With revPBE, we obtain for tetragonal NaLiAsPN4(100) (No. 82) (9.9 Å film) an EA of 2.91 eV.